First-principles data

formula; symmetry; theory; result
ZrCuGeSb; P4/nmm; DFT-r2SCAN; "real dielectric function ε_1(633 nm) 8.5; imaginary dielectric function ε_2(633 nm) 19"
Zn₇Ni; Fm3̄m, cubic; DFT-r2SCAN; "distance between the nearest nickel and zinc atoms 2.65 Å; d_NN(Zn–Zn) 2.65 Å"
LaAuS2; Pbcm; DFT-r2SCAN; "Pugh's ratio B/G 2.03; v_l 3.51 km/s; transverse wave speed c_T 1.92 km/s; average sound speed v_avg 2.14 km/s; θ_D 223 K; minimum lattice thermal conductivity κ_min 0.50 W/m-K"
CoSbP; Pbca, orthorhombic; r²SCAN shifted to the HSE06 gap; "theoretical E_onset − E_g 0.39 eV; E_onset (direct absorption, α = 10/μm) 1.46 eV; 589 nm absorption coefficient due to k-conserving transitions 40 per μm; ideal solar conversion efficiency of a 0.5 micron thick PV cell without phonon-assisted absorption 19.7 %"